{"formula": "Fr₂TlInCl₆", "sg": "Fm3̄m, #225", "xc": "PBEsol+D3(BJ)-ATM+SOC", "cell volume per atom [Å³/atom]": 32}